Relaxed structures from a DFT study of these cases:
- an O vacancy with added H near the interface of Si4O5N2 on Si(001)
- an O vacancy near the interface of Si4O5N2 on Si(001)

They can include metastable forms and reference structures, such as a clean host or a free molecule. Learned potentials proposed many of the starting structures, and made any amorphous part.

A periodic cell (H7N22O53Si154, charge -1), relaxed in r2SCAN:
236
Lattice="11.5491 0 0 0 11.5491 0 -0.5436 -0.5228 28.8671" pbc="T T T"
O 10.895 7.297 0.143
O 3.295 11.332 0.34
O 0.387 11.357 0.316
Si 10.292 11.41 0.52
Si 9.289 3.845 0.563
O 5.138 6.035 0.599
Si 4.94 11.263 0.631
Si 2.189 3.574 0.674
Si 4.562 7.546 0.658
Si 5.18 3.293 0.827
Si 9.458 7.451 0.994
Si 2.263 7.596 1.024
Si 1.838 11.36 1.135
Si 9.556 1.793 1.815
O 5.545 8.08 1.845
Si 5.465 5.243 2.041
Si 1.792 5.537 2.04
Si 9.552 9.573 1.975
Si 5.479 1.468 2.139
Si 1.835 1.836 2.246
Si 9.38 5.52 2.223
Si 5.532 9.672 2.291
Si 1.815 9.429 2.39
Si 7.58 1.726 3.268
Si 11.348 1.864 3.419
Si 7.391 5.606 3.415
Si 11.398 5.563 3.437
Si 7.613 9.653 3.397
Si 3.65 5.568 3.518
Si 11.337 9.456 3.528
Si 3.695 1.729 3.641
Si 3.688 9.573 3.747
Si 7.495 3.654 4.74
Si 7.498 7.609 4.71
Si 7.581 -0.062 4.824
Si 11.356 7.5 4.825
Si 11.362 11.452 4.792
Si 3.699 3.692 4.925
Si 11.376 3.706 4.869
Si 3.699 7.52 4.884
Si 3.642 11.453 5.061
Si 9.406 7.535 6.145
Si 9.476 -0.102 6.199
Si 1.745 3.686 6.247
Si 5.645 3.676 6.224
Si 9.413 3.704 6.171
Si 1.737 7.537 6.199
Si 5.643 7.558 6.193
Si 5.659 11.43 6.231
Si 1.668 -0.109 6.264
Si 9.419 5.633 7.55
Si 1.712 9.479 7.546
Si 9.446 9.483 7.516
Si 1.728 1.785 7.625
Si 5.629 1.771 7.603
Si 9.456 1.796 7.579
Si 1.747 5.631 7.591
Si 5.651 5.63 7.562
Si 5.622 9.484 7.56
Si 3.686 1.757 8.935
Si 3.702 5.636 8.929
Si 11.355 5.636 8.937
Si 3.655 9.497 8.882
Si 7.543 9.493 8.917
Si 11.358 9.489 8.912
Si 7.54 1.763 8.953
Si 11.366 1.784 8.969
Si 7.536 5.635 8.96
Si -0.171 -0.158 10.321
Si 3.673 -0.167 10.296
Si 7.531 -0.158 10.328
Si -0.173 3.7 10.305
Si 3.694 3.682 10.278
Si 7.529 3.686 10.285
Si -0.173 7.593 10.283
Si 3.666 7.599 10.268
Si 7.539 7.589 10.289
Si 9.44 3.65 11.631
Si 1.774 3.666 11.645
Si 5.612 3.69 11.646
Si 9.466 7.612 11.643
Si 5.594 7.665 11.62
Si 1.772 -0.171 11.69
Si 5.58 -0.16 11.68
Si 9.46 -0.154 11.694
Si 1.749 7.564 11.665
Si 9.487 5.619 12.855
Si 5.568 5.704 12.862
Si 5.585 1.761 13.034
Si 1.752 5.593 12.976
Si 1.753 1.755 13.057
Si 9.446 1.762 13.065
Si 1.804 9.467 13.09
Si 5.631 9.521 13.13
Si 9.45 9.5 13.094
Si 7.539 5.789 14.078
Si -0.217 5.446 14.271
Si 3.71 5.688 14.295
Si -0.175 1.701 14.437
Si 7.497 1.729 14.414
Si 3.682 1.819 14.432
Si -0.149 9.418 14.414
Si 3.719 9.463 14.532
Si 7.564 9.609 14.551
Si 7.369 3.868 15.317
Si -0.141 7.37 15.552
Si 3.631 3.824 15.724
Si 7.599 7.543 15.652
Si -0.201 -0.235 15.818
Si 3.729 -0.09 15.815
Si -0.261 3.595 15.835
Si 3.756 7.474 15.87
Si 7.618 -0.026 16.09
Si 9.1 3.837 16.805
Si 5.637 4.457 16.8
Si 1.697 6.896 16.91
Si 9.539 7.057 16.916
Si 1.736 0.183 17.017
H 1.716 1.68 16.998
Si 1.714 4.371 17.028
Si 5.804 6.81 16.95
Si 5.558 -0.02 17.325
N 9.397 5.402 17.413
Si 9.673 -0.097 17.516
O 8.257 2.715 17.76
O 1.405 7.893 18.184
O 5.327 10.132 18.212
N 5.609 1.366 18.441
O 6.029 3.966 18.351
O 2.02 3.648 18.474
O 6.281 6.982 18.509
N 9.865 7.51 18.527
O 9.555 10.136 18.453
O 10.165 1.072 18.582
Si 6.878 2.605 18.622
Si 9.885 5.684 19.082
H 10.055 4.162 19.299
Si 1.803 -0.03 19.354
Si 9.444 8.843 19.448
N 3.521 -0.081 19.623
O 3.393 8.695 19.583
Si 4.402 9.963 19.564
Si 1.779 8.404 19.668
Si 4.481 1.356 19.796
N 0.982 1.498 19.934
Si 7.183 7.049 19.869
Si 1.835 3.069 19.985
N 7.82 8.67 19.994
N 1.15 10.017 20.028
Si 10.81 1.301 20.076
O 7.366 2.329 20.131
N 8.468 5.902 20.132
N 3.4 2.555 20.579
Si 0.229 5.815 20.606
O 1.289 7.171 20.654
O 7.521 -0.282 20.81
O 1.134 4.355 20.772
O 10.378 8.996 20.824
O 5.41 9.718 20.803
H 6.171 6.864 20.917
O 10.585 -0.033 20.954
O 10.085 2.427 20.984
Si 7.021 9.74 21.041
Si -0.107 10.176 21.194
N 5.306 1.194 21.348
Si 6.991 1.194 21.251
Si 8.949 5.627 21.731
N 10.678 5.874 22.013
H 2.833 0.551 22.104
Si 3.812 1.642 22.074
Si 9.18 2.659 22.316
O 8.569 4.146 22.28
O 7.907 1.651 22.502
O 8.037 6.652 22.61
O 7.309 9.264 22.584
O 0.574 10.354 22.671
Si 7.196 7.822 23.31
O 5.599 7.461 23.372
O 10.091 2.445 23.625
H 1.486 5.152 23.626
O 3.901 2.066 23.654
Si 10.924 6.178 23.681
O 10.74 7.777 24.024
Si 0.998 10.882 24.163
H 7.045 4.411 24.319
N 0.825 5.493 24.312
O 2.498 -0.067 24.399
O 3.189 8.094 24.357
O 9.654 5.554 24.502
O 0.022 0.537 24.611
Si 4.677 7.53 24.694
Si 3.558 1.055 24.921
N 7.796 7.763 24.924
Si 10.472 1.658 24.966
N 0.85 9.479 25.136
N 7.09 4.959 25.168
Si 8.361 6.102 25.307
Si 10.871 8.752 25.313
O 4.901 0.297 25.426
O 4.58 6.039 25.373
O 9.76 9.916 25.442
Si 2.164 8.502 25.57
O 9.207 0.925 25.669
N 5.344 8.639 25.83
O 11.035 2.754 25.999
Si 1.322 5.561 25.96
Si 7.028 8.842 26.039
N 7.25 10.565 26.036
O 3.013 1.958 26.152
Si 5.714 5.156 26.163
O 1.818 7.075 26.264
Si 8.882 11.009 26.266
O 2.454 4.481 26.4
Si 5.914 -0.062 26.657
O 10.86 7.896 26.683
O 2.927 9.396 26.673
N 5.077 3.685 26.796
N 8.832 6.164 26.944
Si 3.382 3.302 27.016
N -0.025 5.254 26.993
Si 4.425 9.122 27.18
O 6.478 1.313 27.311
Si -0.406 3.615 27.348
O 6.262 6.043 27.422
Si 10.426 6.508 27.404
O 7.419 8.392 27.56
Si 6.06 2.768 27.929
Si 7.597 6.805 27.947
N 5.077 10.56 27.886
O 9.2 10.974 27.863
O 0.696 2.852 28.24
O 4.359 7.912 28.235
O 9.856 3.592 28.294
O 7.405 3.463 28.499
H 1.186 7.313 28.542
N 3.174 3.003 28.737

A periodic cell (H7N22O53Si154, net moment 1 μB), relaxed in r2SCAN:
236
Lattice="11.5491 0 0 0 11.5491 0 -0.5436 -0.5228 28.8671" pbc="T T T"
O 10.907 7.295 0.163
O 0.4 11.348 0.283
O 3.302 11.323 0.314
Si 10.306 11.419 0.501
Si 9.291 3.839 0.566
O 5.15 6.023 0.583
Si 4.571 7.533 0.649
Si 4.943 11.257 0.63
Si 2.187 3.557 0.66
Si 5.184 3.283 0.83
Si 9.465 7.45 1.015
Si 2.273 7.583 1.013
Si 1.845 11.349 1.115
Si 9.56 1.786 1.807
O 5.565 8.075 1.819
Si 5.471 5.236 2.033
Si 1.79 5.522 2.023
Si 9.553 9.584 1.962
Si 5.485 1.457 2.134
Si 1.835 1.823 2.23
Si 9.38 5.51 2.226
Si 5.539 9.662 2.282
Si 1.818 9.421 2.372
Si 7.585 1.718 3.258
Si 11.353 1.854 3.409
Si 7.39 5.6 3.412
Si 11.403 5.556 3.428
Si 7.618 9.65 3.389
Si 3.65 5.557 3.502
Si 11.342 9.451 3.512
Si 3.695 1.722 3.628
Si 3.691 9.561 3.731
Si 7.496 3.645 4.732
Si 7.503 7.605 4.703
Si 7.587 -0.068 4.816
Si 11.357 7.495 4.813
Si 11.367 11.443 4.783
Si 3.7 3.683 4.913
Si 11.38 3.698 4.858
Si 3.7 7.51 4.872
Si 3.646 11.442 5.046
Si 9.411 7.527 6.136
Si 9.482 -0.112 6.191
Si 1.748 3.678 6.235
Si 5.646 3.669 6.214
Si 9.415 3.696 6.16
Si 1.739 7.53 6.186
Si 5.644 7.551 6.181
Si 5.662 11.422 6.218
Si 1.674 11.429 6.253
Si 5.652 5.622 7.547
Si 9.425 5.624 7.537
Si 1.718 9.47 7.536
Si 5.623 9.477 7.546
Si 9.45 9.473 7.506
Si 1.732 1.776 7.61
Si 5.631 1.763 7.589
Si 9.46 1.788 7.566
Si 1.75 5.623 7.574
Si 3.689 1.748 8.922
Si 7.543 1.754 8.94
Si 3.704 5.629 8.914
Si 7.539 5.626 8.944
Si 11.36 5.626 8.923
Si 3.659 9.49 8.873
Si 7.544 9.486 8.904
Si 11.363 9.481 8.901
Si 11.37 1.774 8.954
Si -0.168 -0.164 10.311
Si 3.676 -0.173 10.287
Si 7.532 -0.167 10.316
Si -0.164 3.691 10.291
Si 3.695 3.674 10.261
Si 7.529 3.678 10.272
Si -0.165 7.582 10.269
Si 3.671 7.589 10.256
Si 7.539 7.579 10.275
Si 9.446 3.64 11.611
Si 1.78 3.653 11.631
Si 5.61 3.684 11.627
Si 1.758 7.556 11.647
Si 9.47 7.606 11.62
Si 5.596 7.655 11.607
Si 1.775 -0.175 11.68
Si 5.582 -0.168 11.668
Si 9.462 -0.16 11.68
Si 9.49 5.613 12.831
Si 5.554 5.693 12.848
Si 5.577 1.757 13.015
Si 1.766 5.585 12.956
Si 1.76 1.749 13.052
Si 9.448 1.756 13.051
Si 1.817 9.458 13.068
Si 5.633 9.512 13.116
Si 9.455 9.489 13.075
Si 7.534 5.769 14.047
Si -0.206 5.435 14.241
Si 3.706 5.673 14.306
Si -0.176 1.696 14.427
Si 7.493 1.727 14.391
Si 3.688 1.808 14.431
Si -0.139 9.422 14.39
Si 3.721 9.459 14.522
Si 7.575 9.605 14.535
Si 7.344 3.865 15.304
Si -0.08 7.365 15.512
Si 7.569 7.522 15.617
Si 3.634 3.801 15.74
Si -0.191 -0.242 15.808
Si 3.743 -0.103 15.813
Si -0.245 3.601 15.81
Si 3.754 7.478 15.87
Si 7.623 -0.026 16.06
Si 9.098 3.818 16.749
Si 5.635 4.446 16.807
Si 9.562 7.08 16.772
Si 5.792 6.79 16.943
Si 1.713 6.866 16.91
Si 1.747 0.177 17.009
Si 1.712 4.372 17.017
H 1.726 1.675 17.052
Si 5.581 -0.04 17.311
Si 9.669 -0.056 17.469
N 9.384 5.387 17.45
O 8.315 2.76 17.808
O 1.351 7.812 18.234
O 5.361 10.119 18.232
N 5.644 1.348 18.439
O 6.05 3.959 18.365
O 10.217 1.098 18.545
O 1.939 3.723 18.532
O 6.27 6.971 18.523
N 9.795 7.617 18.463
O 9.476 10.215 18.472
Si 6.9 2.599 18.615
Si 9.586 6.028 18.964
Si 1.829 -0.049 19.338
Si 9.379 8.942 19.452
N 3.542 -0.095 19.628
H 11.069 5.556 19.573
O 3.393 8.678 19.567
Si 4.414 9.951 19.559
Si 1.786 8.403 19.659
Si 4.524 1.332 19.79
N 1.019 1.488 19.942
Si 7.086 7.072 19.907
Si 10.842 1.319 20.037
Si 1.897 3.023 19.988
N 7.789 8.653 20.039
N 1.155 9.999 20.04
O 7.395 2.322 20.125
N 8.437 5.891 20.161
N 3.453 2.542 20.566
O 1.307 7.12 20.674
O 7.531 -0.302 20.806
O 10.358 9.033 20.795
O 5.391 9.693 20.825
O 10.587 0.006 20.939
O 10.128 2.516 20.888
O 1.217 4.307 20.895
Si 0.44 5.747 20.904
H 6.104 6.832 20.961
Si 6.994 9.746 21.084
Si 7.026 1.186 21.241
Si -0.112 10.207 21.194
N 5.343 1.176 21.348
Si 8.962 5.635 21.775
N 10.706 5.876 22.033
H 2.864 0.544 22.084
Si 3.852 1.625 22.075
O 8.598 4.143 22.25
Si 9.238 2.659 22.267
O 7.987 1.636 22.463
O 8.064 6.71 22.562
O 7.302 9.284 22.618
O 0.554 10.377 22.669
Si 7.205 7.835 23.341
O 5.622 7.44 23.372
O 3.929 2.061 23.644
O 10.178 2.451 23.553
Si 10.933 6.171 23.744
H 1.01 4.542 23.861
O 10.805 7.754 24.071
Si 1.01 10.902 24.166
N 0.835 5.443 24.294
O 3.217 8.11 24.329
O 2.518 -0.062 24.368
H 7.059 4.374 24.351
O 9.604 5.545 24.441
O 0.055 0.569 24.615
Si 4.691 7.526 24.698
Si 3.578 1.052 24.919
Si 10.487 1.678 24.942
N 7.822 7.761 24.931
N 0.868 9.499 25.126
N 7.083 4.966 25.169
Si 8.355 6.095 25.334
O 4.915 0.287 25.414
O 4.58 6.042 25.379
Si 10.897 8.771 25.351
O 9.779 9.928 25.42
Si 2.186 8.515 25.538
O 9.208 0.934 25.597
N 5.365 8.634 25.824
O 11.011 2.806 25.96
Si 1.331 5.548 25.963
N 7.265 10.566 26.024
O 3.018 1.959 26.132
Si 7.045 8.846 26.05
Si 5.71 5.155 26.176
O 1.78 7.08 26.173
Si 8.893 11.028 26.245
O 2.459 4.47 26.382
Si 5.924 -0.068 26.658
O 10.867 7.92 26.716
O 2.944 9.382 26.656
N 5.081 3.682 26.794
N 8.858 6.164 26.947
Si 3.389 3.293 27.021
N -0.01 5.26 27.007
Si 4.44 9.112 27.18
O 6.484 1.313 27.295
Si -0.403 3.618 27.351
O 6.284 6.051 27.412
Si 10.448 6.517 27.431
O 7.445 8.391 27.561
O 9.229 11.017 27.83
Si 6.066 2.762 27.935
N 5.09 10.55 27.877
Si 7.616 6.804 27.963
O 0.716 2.836 28.197
O 4.361 7.887 28.21
O 9.866 3.583 28.296
O 7.418 3.462 28.478
H 1.213 7.298 28.52
N 3.179 2.99 28.728

A periodic cell (H7N22O53Si154, net moment 1 μB), relaxed in r2SCAN:
236
Lattice="11.5491 0 0 0 11.5491 0 -0.5436 -0.5228 28.8671" pbc="T T T"
O 10.89 7.323 0.175
O 3.297 11.326 0.335
O 0.386 11.352 0.309
Si 10.291 11.428 0.517
Si 9.286 3.842 0.572
O 5.124 6.027 0.59
Si 4.94 11.258 0.634
Si 2.183 3.552 0.667
Si 4.555 7.542 0.65
Si 5.179 3.276 0.836
Si 9.449 7.464 1.022
Si 2.258 7.59 1.031
Si 1.837 11.352 1.129
Si 9.553 1.795 1.825
O 5.547 8.073 1.831
Si 5.458 5.237 2.032
Si 1.787 5.523 2.029
Si 9.543 9.591 1.977
Si 5.481 1.456 2.147
Si 1.83 1.824 2.245
Si 9.379 5.519 2.227
Si 5.529 9.662 2.287
Si 1.811 9.425 2.39
Si 7.579 1.718 3.272
Si 11.347 1.859 3.421
Si 7.384 5.599 3.409
Si 11.399 5.558 3.432
Si 7.607 9.652 3.397
Si 3.644 5.559 3.509
Si 11.332 9.457 3.523
Si 3.692 1.721 3.639
Si 3.686 9.565 3.743
Si 7.492 3.649 4.735
Si 7.495 7.603 4.701
Si 7.577 -0.068 4.825
Si 11.353 7.497 4.815
Si 11.36 11.448 4.79
Si 3.696 3.685 4.918
Si 11.376 3.703 4.865
Si 3.695 7.511 4.875
Si 3.64 11.444 5.057
Si 9.404 7.528 6.134
Si 9.474 -0.109 6.195
Si 1.745 3.68 6.239
Si 5.642 3.669 6.217
Si 9.411 3.698 6.163
Si 1.734 7.531 6.187
Si 5.639 7.551 6.182
Si 5.655 11.424 6.226
Si 1.666 11.432 6.258
Si 9.42 5.626 7.538
Si 1.71 9.471 7.535
Si 5.619 9.476 7.55
Si 9.446 9.474 7.506
Si 1.726 1.779 7.615
Si 5.626 1.764 7.595
Si 9.455 1.79 7.569
Si 1.747 5.625 7.578
Si 5.649 5.623 7.55
Si 3.683 1.75 8.924
Si 7.539 1.755 8.94
Si 3.701 5.629 8.914
Si 7.536 5.626 8.944
Si 11.355 5.628 8.922
Si 3.651 9.49 8.868
Si 7.542 9.485 8.903
Si 11.358 9.48 8.9
Si 11.366 1.776 8.957
Si -0.171 -0.167 10.307
Si 3.666 -0.175 10.282
Si 7.53 -0.166 10.313
Si -0.171 3.694 10.29
Si 3.693 3.675 10.261
Si 7.528 3.678 10.268
Si -0.17 7.583 10.268
Si 3.667 7.591 10.25
Si 7.539 7.579 10.271
Si 9.441 3.64 11.611
Si 1.776 3.654 11.629
Si 5.612 3.683 11.626
Si 1.753 7.555 11.646
Si 9.467 7.602 11.622
Si 5.595 7.658 11.599
Si 1.768 -0.179 11.681
Si 5.575 -0.168 11.656
Si 9.46 -0.162 11.676
Si 9.485 5.609 12.834
Si 5.564 5.698 12.84
Si 1.753 1.749 13.049
Si 5.578 1.751 13.006
Si 9.45 1.754 13.046
Si 1.765 5.584 12.953
Si 1.81 9.454 13.074
Si 5.631 9.514 13.104
Si 9.453 9.487 13.069
Si 7.535 5.78 14.055
Si -0.209 5.426 14.234
Si 3.716 5.675 14.283
Si -0.178 1.694 14.429
Si 7.493 1.713 14.376
Si 3.686 1.807 14.418
Si -0.149 9.405 14.39
Si 3.727 9.455 14.513
Si 7.567 9.611 14.518
Si 7.336 3.85 15.275
Si -0.118 7.345 15.515
Si 7.569 7.546 15.622
Si 3.635 3.811 15.712
Si -0.18 -0.253 15.798
Si 3.752 -0.104 15.797
Si -0.256 3.6 15.818
Si 3.764 7.467 15.851
Si 7.635 -0.028 16.053
Si 9.073 3.834 16.736
Si 5.636 4.444 16.793
Si 9.53 7.052 16.817
Si 1.71 6.888 16.889
Si 1.76 0.163 16.994
H 1.732 1.66 16.994
Si 1.727 4.362 17.022
Si 5.799 6.796 16.953
Si 5.592 -0.038 17.297
N 9.285 5.395 17.42
Si 9.69 -0.092 17.475
O 8.311 2.738 17.77
O 1.391 7.919 18.138
O 5.383 10.113 18.192
O 6.055 3.95 18.339
N 5.655 1.344 18.42
O 9.522 10.152 18.432
O 10.217 1.067 18.542
O 2.041 3.647 18.473
O 6.271 6.966 18.523
N 9.849 7.552 18.475
Si 6.909 2.591 18.6
Si 9.681 5.917 18.988
Si 1.85 -0.054 19.325
Si 9.43 8.884 19.44
H 10.885 5.235 19.505
O 3.423 8.681 19.519
Si 4.443 9.945 19.53
N 3.567 -0.103 19.595
Si 1.809 8.416 19.611
Si 4.54 1.323 19.781
N 1.035 1.467 19.907
Si 7.128 7.056 19.9
Si 10.86 1.297 20.034
Si 1.912 3.006 19.961
N 7.826 8.646 20.012
N 1.182 10.007 20.02
O 7.406 2.315 20.106
N 8.448 5.894 20.148
N 3.467 2.518 20.555
O 1.329 7.15 20.56
O 7.563 -0.306 20.805
O 1.196 4.255 20.79
O 10.394 9.016 20.786
O 5.428 9.694 20.788
O 10.615 -0.015 20.936
O 10.138 2.482 20.88
H 6.131 6.862 20.954
Si 7.032 9.733 21.06
Si 7.047 1.182 21.233
Si -0.08 10.188 21.183
N 5.363 1.163 21.336
Si 0.848 5.775 21.381
Si 9.03 5.646 21.746
H 2.893 0.511 22.077
Si 3.867 1.606 22.064
N 10.761 5.898 22.061
O 8.663 4.153 22.243
Si 9.265 2.659 22.262
O 7.994 1.655 22.455
O 8.098 6.68 22.585
O 7.317 9.257 22.597
O 0.582 10.355 22.665
Si 7.223 7.812 23.329
O 5.629 7.436 23.381
O 3.94 2.042 23.636
O 10.189 2.416 23.554
H 1.566 5.518 23.728
Si 10.916 6.202 23.773
O 10.687 7.8 24.048
Si 1.016 10.873 24.168
O 2.516 -0.071 24.381
H 7.067 4.37 24.369
N 0.811 5.532 24.416
O 3.2 8.067 24.365
O 9.638 5.534 24.521
O 0.047 0.524 24.635
Si 4.696 7.516 24.704
Si 3.572 1.053 24.918
Si 10.498 1.661 24.944
N 7.812 7.753 24.94
N 0.865 9.46 25.127
N 7.093 4.953 25.194
Si 8.358 6.093 25.35
Si 10.876 8.763 25.343
O 4.908 0.297 25.436
O 4.587 6.028 25.38
O 9.776 9.93 25.474
O 9.209 0.938 25.615
Si 2.186 8.499 25.585
N 5.36 8.634 25.831
O 11.02 2.781 25.974
Si 7.042 8.846 26.049
N 7.26 10.569 26.035
O 3.013 1.975 26.125
Si 1.331 5.583 26.053
Si 5.713 5.149 26.186
O 1.867 7.09 26.329
Si 8.885 11.039 26.264
O 2.461 4.495 26.459
Si 5.924 -0.061 26.666
O 10.88 7.885 26.697
O 2.951 9.43 26.651
N 5.081 3.678 26.811
Si 3.386 3.293 27.03
N 8.836 6.166 26.976
N -0.025 5.253 27.053
Si 4.437 9.127 27.18
O 6.494 1.313 27.314
Si -0.41 3.601 27.354
O 6.263 6.053 27.431
Si 10.428 6.513 27.445
O 7.429 8.398 27.57
Si 6.063 2.761 27.944
N 5.092 10.557 27.892
O 9.201 11.037 27.859
Si 7.593 6.813 27.974
O 0.698 2.822 28.224
O 4.344 7.911 28.225
O 9.849 3.554 28.291
O 7.399 3.471 28.513
H 1.174 7.322 28.556
N 3.174 2.97 28.741

A periodic cell (H7N22O53Si154, net moment 1 μB), relaxed in r2SCAN:
236
Lattice="11.5491 0 0 0 11.5491 0 -0.5436 -0.5228 28.8671" pbc="T T T"
O 10.916 7.287 0.134
O 0.401 11.349 0.297
O 3.308 11.323 0.321
Si 10.306 11.415 0.492
Si 2.196 3.564 0.646
Si 9.299 3.842 0.555
O 5.164 6.027 0.589
Si 4.95 11.253 0.622
Si 4.579 7.535 0.652
Si 5.191 3.29 0.81
Si 9.476 7.44 0.984
Si 2.277 7.587 1.003
Si 1.851 11.351 1.118
Si 9.563 1.788 1.801
O 5.549 8.07 1.848
Si 9.557 9.572 1.949
Si 5.476 5.234 2.033
Si 1.795 5.527 2.018
Si 5.484 1.464 2.124
Si 1.841 1.829 2.226
Si 9.384 5.513 2.217
Si 5.536 9.664 2.287
Si 1.822 9.42 2.372
Si 7.584 1.72 3.255
Si 11.354 1.857 3.404
Si 7.396 5.6 3.412
Si 11.405 5.555 3.423
Si 7.621 9.648 3.384
Si 3.652 5.558 3.502
Si 11.341 9.45 3.507
Si 3.699 1.723 3.626
Si 3.689 9.565 3.739
Si 7.498 3.646 4.732
Si 7.5 7.605 4.701
Si 7.583 -0.069 4.812
Si 11.355 7.494 4.809
Si 11.363 11.445 4.778
Si 3.699 3.684 4.913
Si 11.378 3.698 4.856
Si 3.699 7.51 4.872
Si 3.641 11.447 5.05
Si 9.407 7.528 6.135
Si 9.476 -0.109 6.19
Si 1.745 3.678 6.236
Si 5.644 3.667 6.216
Si 9.415 3.696 6.163
Si 1.735 7.528 6.185
Si 5.641 7.551 6.183
Si 5.659 11.423 6.221
Si 1.666 11.433 6.253
Si 9.418 5.625 7.541
Si 1.707 9.47 7.534
Si 9.442 9.474 7.509
Si 1.723 1.777 7.617
Si 5.626 1.763 7.598
Si 9.453 1.788 7.573
Si 1.744 5.623 7.579
Si 5.649 5.622 7.553
Si 5.617 9.476 7.551
Si 3.679 1.748 8.929
Si 3.697 5.627 8.918
Si 11.353 5.627 8.928
Si 3.646 9.488 8.87
Si 7.537 9.484 8.912
Si 11.355 9.48 8.904
Si 7.536 1.756 8.952
Si 11.361 1.776 8.963
Si 7.533 5.626 8.953
Si -0.178 -0.168 10.315
Si 3.655 -0.18 10.287
Si 7.522 -0.167 10.326
Si -0.179 3.693 10.299
Si 3.686 3.675 10.271
Si 7.522 3.681 10.286
Si -0.177 7.583 10.275
Si 3.659 7.59 10.257
Si 7.53 7.578 10.286
Si 9.437 3.647 11.631
Si 1.766 3.656 11.642
Si 5.6 3.683 11.645
Si 9.462 7.603 11.637
Si 5.58 7.652 11.616
Si 1.758 -0.181 11.692
Si 5.56 -0.175 11.666
Si 9.455 -0.165 11.691
Si 1.745 7.554 11.658
Si 9.479 5.618 12.862
Si 5.539 5.696 12.869
Si 5.559 1.743 13.019
Si 1.747 5.585 12.971
Si 1.745 1.749 13.06
Si 9.441 1.754 13.059
Si 1.795 9.452 13.089
Si 5.614 9.511 13.123
Si 9.446 9.486 13.091
Si 7.519 5.782 14.071
Si -0.215 5.447 14.275
Si 3.681 5.671 14.319
Si -0.184 1.699 14.44
Si 7.477 1.697 14.382
Si 3.671 1.809 14.442
Si -0.156 9.402 14.422
Si 3.705 9.458 14.534
Si 7.553 9.604 14.534
Si 7.305 3.836 15.266
Si -0.127 7.358 15.589
Si 7.55 7.543 15.646
Si -0.18 -0.243 15.814
Si 3.734 -0.1 15.825
Si -0.267 3.6 15.835
Si 3.608 3.804 15.76
Si 3.716 7.473 15.878
Si 7.628 -0.038 16.073
Si 9.046 3.798 16.716
Si 5.626 4.455 16.801
Si 9.501 7.028 16.858
Si 1.748 0.174 17.037
H 1.728 1.673 17.048
Si 5.751 6.816 16.956
Si 1.689 6.873 16.982
Si 1.696 4.364 17.079
Si 5.584 -0.029 17.315
N 9.207 5.363 17.398
Si 9.694 -0.116 17.491
O 8.294 2.706 17.76
O 5.379 10.128 18.219
O 6.059 3.964 18.342
O 1.396 7.783 18.328
N 5.645 1.357 18.435
O 9.565 10.097 18.418
O 6.151 7.037 18.536
N 9.763 7.47 18.531
O 10.217 1.043 18.561
Si 6.901 2.599 18.607
O 1.936 3.715 18.577
Si 9.492 5.811 19.018
Si 1.846 -0.05 19.374
H 0.076 5.722 19.427
Si 9.411 8.85 19.452
N 3.563 -0.086 19.62
O 3.452 8.693 19.576
Si 4.45 9.97 19.565
Si 4.536 1.339 19.799
Si 1.856 8.391 19.753
Si 7.002 7.128 19.915
N 1.032 1.481 19.966
N 7.796 8.678 20.016
Si 10.855 1.291 20.053
O 7.403 2.345 20.115
Si 1.903 3.037 20.056
N 8.22 5.883 20.148
N 1.201 9.998 20.074
N 3.473 2.534 20.582
O 7.582 -0.268 20.8
Si 0.542 5.777 20.824
O 1.467 7.189 20.844
O 10.39 8.996 20.789
O 5.434 9.758 20.828
O 10.599 -0.03 20.94
O 10.134 2.482 20.89
O 1.306 4.288 21.011
H 6.001 7.027 20.978
Si 7.041 9.779 21.074
Si 7.051 1.21 21.24
Si -0.094 10.176 21.199
N 5.371 1.179 21.348
Si 8.962 5.654 21.685
N 10.726 5.907 21.938
H 2.908 0.524 22.095
Si 3.881 1.62 22.083
O 8.643 4.166 22.228
Si 9.258 2.679 22.264
O 7.991 1.674 22.47
O 8.107 6.724 22.558
O 7.343 9.306 22.608
O 0.556 10.362 22.681
Si 7.24 7.847 23.315
O 5.65 7.466 23.364
O 10.192 2.449 23.553
O 3.95 2.054 23.654
H 1.179 4.685 23.707
Si 10.943 6.188 23.651
O 10.805 7.772 24.021
Si 1.02 10.89 24.168
H 7.065 4.4 24.303
N 0.84 5.47 24.25
O 3.234 8.113 24.329
O 2.528 -0.071 24.373
O 9.646 5.561 24.421
O 0.067 0.558 24.623
Si 4.712 7.532 24.681
Si 3.589 1.04 24.918
Si 10.496 1.67 24.932
N 7.841 7.766 24.918
N 7.107 4.963 25.142
N 0.881 9.488 25.131
Si 8.384 6.096 25.293
Si 10.904 8.758 25.314
O 4.926 0.273 25.416
O 4.602 6.04 25.353
O 9.792 9.924 25.413
Si 2.197 8.501 25.537
O 9.213 0.928 25.588
N 5.381 8.629 25.825
Si 1.333 5.541 25.914
O 11.012 2.785 25.968
Si 7.063 8.839 26.038
N 7.278 10.56 26.026
O 3.035 1.942 26.141
Si 5.732 5.152 26.144
O 1.802 7.064 26.177
Si 8.907 11.022 26.231
O 2.463 4.458 26.34
Si 5.937 -0.075 26.654
O 10.873 7.903 26.681
O 2.954 9.362 26.666
N 5.093 3.682 26.775
N 8.866 6.148 26.921
Si 3.397 3.296 26.995
N 0.003 5.251 26.979
Si 4.455 9.104 27.175
O 6.491 1.308 27.297
Si -0.394 3.617 27.337
O 6.292 6.037 27.398
Si 10.456 6.504 27.396
O 7.461 8.38 27.552
O 9.24 11.016 27.823
Si 6.075 2.765 27.915
Si 7.628 6.789 27.931
N 5.099 10.546 27.879
O 0.717 2.834 28.198
O 4.394 7.894 28.228
O 9.885 3.599 28.304
O 7.427 3.457 28.471
H 1.215 7.305 28.513
N 3.186 3.008 28.715
